DFT results

| formula | space group | system | functional | remark | result |
|---|---|---|---|---|---|
| t-Hf0.5Zr0.5O2 (101) slab in vacuum (P42/nmc, 6 cation layers) | - | hkl in the 3.6 × 3.6 × 5.2 Å setting, alternating-plane Hf/Zr ordering, unpassivated, 1 Be-substituted Hf sites and 1 O vacancy per 45 Å² cell, dopants in the first cation layer from the surface | one-shot HSE06 on r²SCAN+rVV10 orbitals and geometries | not checked against measurements; the doped film is only metastable | dopant solution energy per Be atom, wurtzite BeO consumed and monoclinic HfO2 released 0.756 eV per Be |
| a Ge vacancy near the interface of HfO2 on Ge(001) | - | 4.7 Å into the Ge from interface 1, the upper (001) face of Ge against HfO2, at a site bonded to 4 Ge | r2SCAN | one site in one model; not converged with the cell's size; the same calculation in HSE06 missed its lab check | ε(-1/-2) − E_VBM, Ge 0.02 eV |
| N(CH3)2-precovered (3.9 nm⁻²), Si-terminated TaSi2(10-12) with adsorbed Ta(CH3)3Cl2 | - | 1.53 nm² surface supercell | RPBE//rev-vdW-DF2 | the same calculation in rev-vdW-DF2 missed its lab check on clean surfaces | binding energy to the surface (negative if bound) 0.42 eV |
| β-Si3N4 | - | substitutional B on the Si site next to a vacancy on the N sublattice, nitrogen site having 3 silicon neighbours, mean distance 1.73 Å, excess of spin-up over spin-down worth 1 μB at charge -1 and 0 μB at charge -2 | HSE06 | one charge is never the lowest (negative U); the pair isn't bound at some charges; such energies were too low in their lab check | vertical optical transition energy for electron ionization at q = -2 3.20 eV; vertical emission energy for radiative hole capture at charge state -2 2.57 eV |
| bare wurtzite ZnO(10-10) | - | surface O atom (bonded to H and 3 Zn; level with the adsorbate-free surface's top heavy atom) beside reacted hexafluoroacetylacetone (enol) (split into C5HF6O2 (on Zn) and H (on O)), coverage 0.75 per nm² | HSE06 ΔSCF on r²SCAN+rVV10 geometries | its lab check passed, but had no case like this; other products may be lower | binding energy Eb of the oxygen 1s level with respect to the vacuum level of the surface without adsorbates (calibrated to one measured line) 537.69 eV; ΔBE(O 1s) vs. the substrate peak 2.31 eV |
| Si–N bond cleavage in Si(CH2SiH3)(OH)2-NHSiH3 (a cluster model of SiCN) by H3PO4 together with H3O⁺ in aqueous solution | - | 3 more waters included explicitly, 1 mol dm⁻³ etchant with its components already associated, proceeds associatively | r²SCAN-D4/SMD//B3LYP-D4 | this method missed its lab check | Gibbs energy change ΔG for forming the prereaction complex from the separated reactants at 25 °C 10.6 kJ/mol; ΔG‡(TS1) vs. separated reactants (Si–O formation, 25 °C) 40.4 kJ/mol; ΔG(INT) vs. separated reactants (adduct, 25 °C) 11.4 kJ/mol; Gibbs free energy of the product complex relative to the separated reactants at 25 °C -51.0 kJ/mol |
| substrate-free TiO2 film (tetragonal rutile, P42/mnm) with (110) orientation and 6 layers of cations | - | (2×1) surface supercell, unpassivated, 2 Gd_Ti + 1 V_O per 38 Å², dopants in the top cation layer | r²SCAN+rVV10 | not checked against measurements; includes a lasting rearrangement of the host | average bond-vector distortion on doping, cation layer 1 counted from the dopant side 1.12 Å; average bond-vector distortion on doping, cation layer 2 counted from the dopant side 0.28 Å; average bond-vector distortion on doping, cation layer 3 counted from the dopant side 0.10 Å; average bond-vector distortion on doping, cation layer 4 counted from the dopant side 0.05 Å; average bond-vector distortion on doping, cation layer 5 counted from the dopant side 0.03 Å; average bond-vector distortion on doping, cation layer 6 counted from the dopant side 0.01 Å |
| breakdown of Co(CH2CHCH2)(CO)2 already adsorbed on Co/Si-terminated CoSi2(110) into Co(CH2CHCH2)(CO)* and CO* | - | - | harmonic transition-state theory on optB88-vdW//rev-vdW-DF2 | the same calculation in rev-vdW-DF2 missed its lab check on barriers; the saddle is mainly another motion than the bond's breaking | decadic logarithm of the forward rate coefficient in s⁻¹ at 200 °C 7.3; decadic logarithm of the forward rate coefficient in s⁻¹ at 300 °C 8.2; decadic logarithm of the forward rate coefficient in s⁻¹ at 400 °C 8.9; log10 of the reverse reaction rate per site in s⁻¹ at unit coverages and 300 °C 5.4 |
| NbC | No. 225 | bound F–vacancy pair, with the vacancy on the Nb site, | RPBE on rescaled r²SCAN geometries | not checked against measurements | log10 of the vacancy concentration per host atom required to trap 50% of the F at 100 °C -48.7; log10 of the vacancy concentration per host atom required to trap 50% of the F at 400 °C -27.2; log10 of the vacancy concentration per host atom required to trap 50% of the F at 800 °C -17.2 |
| beryllium-doped cubic BN (space group F-43m), 3.12% B-site substitution, 2.7×10²¹ cm⁻³ | - | periodic charge-neutral doping, pristine r2SCAN lattice constants, SOC not included | TASK on r²SCAN geometries | not checked against measurements | Fermi level penetration into the valence band (rigid bands of the pure host, same hole density) 0.329 eV; density of states at the Fermi energy for a rigid-band model of the pristine host with equal hole density 1.2e+22 per eV per cm³ |
| zinc-blende ZnSe | F-43m | N on Se's site next to a vacancy of Se, charge +1, atom: Zn with 1 N at 1.91 Å and 2 Se at 2.46 Å, 1.9 Å from the defect | r2SCAN | - | QTAIM atomic charge of Zn in the ground state 0.89 e; Bader charge difference Δq of Zn (defective minus pristine crystal) 0.08 e |
| reaction 5 MoOCl4(g) + 8 SiH3N(CH3)2(g) → Mo5Si3(s) + 5 SiCl4(g) + 3 CH3NCH2(g) + 5 HCN(g) + 5 CO(g) + 26 H2(g) | - | - | ωB97M(2) with measured sublimation enthalpies and rev-vdW-DF2's formation energy of the solid | the same calculation in ωB97M-V missed its lab check | enthalpy of reaction at 298 K -0.33 eV |
| cubic Y2O3 | - | substitutional N on the O site next to substitutional Si on the Y site, charge -2, C1 symmetry, local vibrational mode: the highest of 3, mainly a stretch of Si-N | PBEsol at r²SCAN's lattice | its lab check passed, but had no case like this | harmonic vibrational wavenumber 835 1/cm |
| bare AlN(10-10) | - | ordered monolayer of the amine C6H7N (R-NH2 → RNH2*, R = phenyl), 2.59 molecules per nm², 2 per cell | rev-vdW-DF2 | not checked against measurements; protons moved, so the layer isn't quite the equation's product | reaction energy per molecule relative to the uncoated surface and gas-phase molecules (negative = favorable) -3.11 eV; reaction energy per unit area relative to the uncoated surface and gas-phase molecules (negative = favorable) -8.1 eV/nm² |
| GaS | No. 194 | β-GaS structure, uniaxial tensile stress along [0001] | r²SCAN+rVV10 | - | E (small strain) 42 GPa |
| amorphous Ga-Zn mixed oxide with a molar Ga-to-Zn ratio of 5:1 | - | O atom (bonded to 2 Ga and 1 Zn at 1.88 to 2.01 Å), non-defective cell, melt-quench realization 3 | HSE06 on r²SCAN geometries | such values missed their lab check; a learned potential made the glass; the sign means little, as η is near 1 | ¹⁷O quadrupole coupling constant (C_Q) -3.27 MHz |
| diamond cubic Si | Fd-3m | Au on Si's site next to interstitial Cr, charge -1, spin 2, about Cs symmetry, nucleus: Si with 4 Si at 2.32 to 2.36 Å, 4.83 Å from the atom with the most spin | PBEsol on HSE06 geometries | not a gapped ground state in this method; sensitive to the k-mesh | Voronoi atomic spin population ρ 0.038 electrons |
| clean monoclinic HfO2(-111) surface | - | N atom (bonded to 2 C and Zr, and to Hf of the surface; one of 2 alike) of intact adsorbed Zr(NMe2)4, coverage = 0.76/nm2 | PBEsol ΔSCF on r²SCAN+rVV10 geometries | not checked against measurements | nitrogen 1s binding energy minus that of nitrogen bonded to 2 carbon atoms and one zirconium atom in gaseous Zr(NMe2)4 -0.03 eV |
| O_i near the SiO2/4H-SiC interface on the polar c-plane faces | - | 0.6 Å into the amorphous SiO2 from interface 2, the C face, (000-1), of 4H-SiC against SiO2, bonded to 2 Si at charge 0, bonded to 2 Si at charge -2 | TASK | one site in one model; includes a wider rearrangement of the stack; its rebonding leaves an atom further out short of a bond; the defect moves or rebonds away from this site; not converged with the cell's size; the same calculation in HSE06 missed its lab check | effective Hubbard correlation energy U of the defect at charge -1 -0.27 eV |
| bixbyite In2O3 | - | substitutional Na on the In site, charge 0, C2 symmetry, local vibrational mode: the only one, mainly a stretch of O-O | r2SCAN | - | proportion of the vibrational mode's kinetic energy localised on the oxygen of the defect 0.50; modal KE fraction (O neighbor, 1.51 Å from defect O) 0.50; angle between ⟨110⟩ and the displacement of the defect O atom 7 degrees |
| Si3H8(ads) → SiH3SiH2SiH2(ads) + H(ads) on iPr-amd-precovered (1.3 nm⁻²) Co/Si-terminated CoSi(100) | - | 1.56 nm² cell, iPr-amd: N,N'-diisopropylacetamidinate | r²SCAN+rVV10//rev-vdW-DF2 | not checked against measurements; an adsorbate has partly split; an adsorbed state may be short-lived; it may split as it lands; the slab's lower magnetic state isn't used | ΔE of reaction with adsorbates at infinite separation 0.10 eV |
| NbP | I41md | free-standing 1.58 nm diameter [110] nanowire, 58 atoms per repeat, as Nb29P29 | PBEsol on rescaled r²SCAN geometries | not checked against measurements; partly reconstructed from the ideal cut | formation energy per atom relative to the parent bulk crystal at 0 K 0.611 eV/atom; effective surface energy γ_eff at 0 K (excess energy per nominal area) 2.45 J/m2 |
| amorphous SiO2 with 4.1 OH per nm² | - | etch step (*O)2SiF2 + HCl(g) + NH3(g) → (*O)SiClF2 + *OH + NH3(g) (HCl breaking the Si-O back bond, with NH3 as the proton's relay; once the site has reacted with 1 HF), at the Si that starts bonded to F at 1.57, F at 1.58, O at 1.60 and O at 1.61 Å, whose 1.61 Å bond breaks, 1.45 nm² cell | HSE06-D3(BJ)//r²SCAN+rVV10 | r2SCAN+rVV10 missed its lab check on barriers; a higher saddle may lie on the way; one patch of a glass that a learned potential made; one site of one small amorphous model; the product is barely a minimum; the saddle covers only a later part of the step; the saddle covers only part of the step; the surface is metastable, as it has a lower form | ΔE‡_rev (adsorbed products → TS) 0.03 eV |
| GaAs | - | Ga on the As site next to a vacancy on the As sublattice, net spin moment: 0 μB for charge +1, 1 μB for charge 0, metastable defect configuration for charge 0 | HISS | - | offset ΔQ of the potential energy curve minima for charge states +1 and 0 6.81 amu^½ Å; maximum displacement of any atom between the q = +1 and q = 0 geometries 0.57 Å |
| metal-ferroelectric-metal stack of (001)-oriented P4mm BaTiO3 and Pt(001) electrodes at zero bias | - | BaO-terminated, 17 cation planes thick, fcc Pt electrodes lattice-matched to the film, sharp monodomain model, top interface's terminal cations fully replaced by La, P pointing down, away from the top interface | RPBE on r²SCAN+rVV10 geometries | the same calculation in HSE06 missed its lab check | n-type SBH (polarization away from the interface) 0.92 eV; n-type Schottky barrier with polarisation pointing towards the interface 1.07 eV; Φp (P pointing away from the interface) 0.99 eV; hole Schottky barrier height with polarization pointing toward the interface 0.85 eV |
| adlayer of Me-amd on Al/Cu-terminated θ-CuAl2(101) | - | 1.41 nm² cell, Me-amd: N,N'-dimethylacetamidinate | optB88-vdW//rev-vdW-DF2 | not checked against measurements | Ē_f per adsorbate (θ = 0.7 nm⁻², zero of energy: CH4(g), NH3(g), H2(g)) 2.67 eV; Ē_f per adsorbate (θ = 1.4 nm⁻², zero of energy: CH4(g), NH3(g), H2(g)) 2.61 eV; Ē_f per adsorbate (θ = 4.3 nm⁻², zero of energy: CH4(g), NH3(g), H2(g)) 3.33 eV |
| substitutional manganese impurity at the Σ5 (310)[001] symmetric tilt grain boundary in face-centered cubic copper | - | one Mn per 0.20 nm² of grain boundary, 0 K tensile test along the boundary normal without Poisson contraction, 40-site bicrystal, smallest width 3.6 Å, boundary separation 12 Å, strain referenced to the pristine bicrystal length, tensile positive | RPBE | - | normal component of stress at 0% extension -0.3 GPa; normal component of stress at 3% extension 3.7 GPa; normal component of stress at 6% extension 6.9 GPa; normal component of stress at 9% extension 9.7 GPa; normal component of stress at 12% extension 12.1 GPa; normal component of stress at 15% extension 13.8 GPa |
| Mn-substituted GaAs (F-43m, 3.12% Mn occupancy on the Ga site, 6.9×10²⁰ cm⁻³) | - | periodic impurity array (q = 0), undoped r2SCAN latt. params., site sym. -43m, w/o SOC | LAK on r²SCAN geometries | not checked against measurements | computed Eg (undoped host) 1.414 eV |
| B/Ir(100) (single adatom) | - | - | r²SCAN+rVV10 | - | nearest Ir neighbor distance at the minimum-energy binding site 2.09 Å; height h at the preferred adsorption site, above the top atom of the clean surface 0.78 Å; Bader charge q in the most favorable site 0.23 e; abs(ms) of the adatom from Hirshfeld partitioning, lowest-energy adsorption site 0.00 μ_B |
| baddeleyite (ZrO2) | - | substitutional Al on the Zr site next to substitutional Y on the Zr site, charge -1, spin 1/2, about C1 symmetry, nucleus: Zr with 7 O at 2.03 to 2.35 Å, 2.17 Å from the atom with the most spin | HSE06 | this charge is never the stable one; the isotropic part is numerically unsure by about 3 MHz; the isotropic part lacks core polarization | zirconium-91 principal hyperfine coupling (smallest in magnitude) 11.9 MHz; ⁹¹Zr principal hyperfine coupling constant of intermediate magnitude 14.1 MHz; ⁹¹Zr principal hyperfine coupling constant of largest magnitude 14.8 MHz |
| amorphous Ga-Zn mixed oxide with a molar Ga-to-Zn ratio of 2:1 | - | Ga atom (bonded to 4 O at 1.83 to 1.86 Å), non-defective cell, melt-quench realization 8 | r2SCAN | such values missed their lab check; a learned potential made the glass | nuclear quadrupole coupling constant C_Q of ⁷¹Ga 10.0 MHz; η (EFG) 0.57 |
| amorphous In-Ga-Zn oxide (In:Ga:Zn = 2:1:1) | - | O atom (bonded to 3 In and 1 Ga; 3.95 Å from the defect) at interstitial H (charge -1; as H on metal; nearest metals In at 1.8 Å, In at 1.9 Å, Zn at 2.7 Å, Zn at 3.0 Å and In at 3.2 Å) | HSE06 on r²SCAN geometries | such values missed their lab check; a learned potential made the glass; usually not the lowest form at this charge; the sign means little, as η is near 1 | ¹⁷O quadrupole coupling constant (C_Q) -2.03 MHz |